First-principles data

We ran ωB97M-V//ωB97X-D3(BJ) on the gas-phase fragmentation [Se(NH2)]⁻ → [NH2]⁻ + Se (remark: not checked against measurements) and found that its ΔE of dissociation at 0 K is 3.39 eV.
When the gas-phase reaction Si(SiH3)3⁻ → Si(SiH3)2 + SiH3⁻ is calculated with ωB97M-V//ωB97X-D3(BJ) (remark: not checked against measurements), the ΔE of dissociation at 0 K is 3.64 eV.
When formation of the I⁺ fragment ion from gaseous ReI4⁺ by neutral loss of ReI3 is calculated with ωB97M-V//ωB97X-D3(BJ) (remark: not checked against measurements; includes a large, rough spin-orbit shift), the ΔE of dissociation at 0 K is 4.64 eV.
We ran ωB97M-V//ωB97X-D3(BJ) on formation of the Cl⁺ fragment ion from gaseous SnCl3Br⁺ by neutral loss of SnCl2Br (remark: not checked against measurements) and found that its ΔE of dissociation at 0 K is 5.71 eV.
We ran ωB97M-V//ωB97X-D3(BJ) on the gas-phase dissociation InMe(vinyl)⁺ → In(vinyl)⁺ + CH3 (remark: not checked against measurements) and found that its ΔE of dissociation at 0 K is 2.72 eV.
We ran ωB97M-V//ωB97X-D3(BJ) on the gas-phase dissociation MoCp2(OH)⁺ → MoCp2 + OH⁺ (remark: not checked against measurements) and found that its ΔE of dissociation at 0 K is 10.48 eV.
We ran ωB97M-V//ωB97X-D3(BJ) on the gas-phase dissociation SiF2(NH3)⁻ (in loosely held pieces) → SiF(NH3)⁻ (as loosely held pieces) + F (remark: not checked against measurements; the ion is at best metastable; a dipole-bound anion wouldn't show in this basis) and found that its ΔE of dissociation at 0 K is 6.15 eV.
We ran ωB97M-V//ωB97X-D3(BJ) on gas-phase bond cleavage in SiFBr⁻ yielding SiF + Br⁻ (remark: not checked against measurements) and found that its ΔE of dissociation at 0 K is 1.53 eV.
When the gas-phase dissociation GeH2(SiH3)⁺ → GeH2⁺ (as loosely held pieces) + SiH3 is calculated with ωB97M-V//ωB97X-D3(BJ) (remark: not checked against measurements), the ΔE of dissociation at 0 K is 3.35 eV.
We ran ωB97M-V//ωB97X-D3(BJ) on the fragmentation of gaseous ScFCl2⁺ to ScCl2⁺ and a neutral F atom (remark: not checked against measurements) and found that its ΔE of dissociation at 0 K is 2.95 eV.
We ran ωB97M-V//ωB97X-D3(BJ) on the gas-phase dissociation AlMe3(OMe2)⁺ → AlMe3 + Me2O⁺ (remark: not checked against measurements) and found that its ΔE of dissociation at 0 K is 2.73 eV.
We ran ωB97M-V//ωB97X-D3(BJ) on the gas-phase dissociation SiH(NMe2)3⁺ → Si(NMe2)3⁺ + H (remark: not checked against measurements) and found that its ΔE of dissociation at 0 K is 1.41 eV.
When formation of the Cl⁺ fragment ion from gaseous HfH2Cl⁺ by neutral loss of HfH2 is calculated with ωB97M-V//ωB97X-D3(BJ) (remark: not checked against measurements; spin-contaminated), the ΔE of dissociation at 0 K is 10.98 eV.
When the gas-phase dissociation SiMe(OMe)3⁺ → SiMe(OMe)2 + OCH3⁺ (rearranged) is calculated with ωB97M-V//ωB97X-D3(BJ) (remark: not checked against measurements), the ΔE of dissociation at 0 K is 2.95 eV.
When the gas-phase reaction GaCl(OH2)⁻ (weakly bound complex) → GaCl⁻ + H2O is calculated with ωB97M-V//ωB97X-D3(BJ) (remark: not checked against measurements), the ΔE of dissociation at 0 K is 0.41 eV.
We ran ωB97M-V//ωB97X-D3(BJ) on the fragmentation of gaseous ZrH2⁺ to ZrH⁺ and a neutral H atom (remark: not checked against measurements) and found that its ΔE of dissociation at 0 K is 2.61 eV.
We ran ωB97M-V//ωB97X-D3(BJ) on anion dissociation (MoCl3Br⁻ → MoCl3⁻ + Br, gas phase) (remark: not checked against measurements) and found that its ΔE of dissociation at 0 K is 3.05 eV.
When the gas-phase dissociation Co(CO)(NO)(NCMe)⁺ → Co(CO)(NCMe)⁺ + NO (NCMe: acetonitrile) is calculated with ωB97M-V//ωB97X-D3(BJ) (remark: not checked against measurements; spin-contaminated), the ΔE of dissociation at 0 K is 0.75 eV.
When formation of the F⁺ fragment ion from gaseous AlFCl⁺ by neutral loss of AlCl is calculated with ωB97M-V//ωB97X-D3(BJ) (remark: not checked against measurements), the ΔE of dissociation at 0 K is 13.75 eV.
When the gas-phase dissociation SiMe2(NHMe)⁻ → SiMe(NHMe) + CH3⁻ is calculated with ωB97M-V//ωB97X-D3(BJ) (remark: not checked against measurements), the ΔE of dissociation at 0 K is 2.68 eV.
We ran ωB97M-V//ωB97X-D3(BJ) on the gas-phase dissociation n-C5H12⁺ → CH3CHCH2CH2CH3⁺ + H (parent molecule: pentane) (remark: not checked against measurements) and found that its ΔE of dissociation at 0 K is 1.11 eV.
We ran ωB97M-V//ωB97X-D3(BJ) on the gas-phase dissociation NBr⁻ (in loosely held pieces) → N + Br⁻ (remark: not checked against measurements) and found that its ΔE of dissociation at 0 K is 0.13 eV.
When Rh(CO)3(NO)⁺ → Rh(CO)3⁺ + NO (gas phase) is calculated with ωB97M-V//ωB97X-D3(BJ) (remark: not checked against measurements; far from the other functionals), the ΔE of dissociation at 0 K is 1.14 eV.
We ran ωB97M-V//ωB97X-D3(BJ) on formation of the H⁺ fragment ion from gaseous NH2OH⁺ by neutral loss of H2NO (parent molecule: hydroxylamine) (remark: not checked against measurements) and found that its ΔE of dissociation at 0 K is 7.54 eV.